Computed values

Task: estimate the HSE06 result for the (11-20) surface of Cs2K2CdP2 (R-3m) (14.4 Å film).
Answer: IP 2.90 eV

Q: What does r2SCAN+D3(BJ) give for a 2D form of AlPSiS (P3m1) (1L) (remark: doubtful)?
A: The IP is 6.49 eV.

Q: What does r2SCAN give for the (100) facet of Hg₂Zn₃Se₅ (Imm2) (d_slab = 4.1 Å)?
A: The IP is 5.84 eV.

Task: estimate the LDA result for the (010) surface of CaYO4 (Cm) (7.5 Å film).
Answer: IP 5.37 eV

Task: estimate the LDA result for the (110) facet of Sc₂InAlN₄ (P4/mmm) (d_slab = 11.1 Å).
Answer: IP 4.29 eV

Task: estimate the PBEsol result for the (010) facet of copper indium sulfide (Pnma) (d_slab = 9.5 Å).
Answer: IP 5.26 eV
In experiments on CuInS2 (I-42d), the ionisation energy is 5.05 eV.

Q: What does PBEsol give for the (001) facet of SnGe₃ (Cmcm) (H-terminated 8.3 Å slab)?
A: The IP is 4.43 eV.

Task: estimate the HSE06+D3(BJ) result for a 2D form of CuAsSe₂ (Pnma) (1L).
Answer: IP 4.90 eV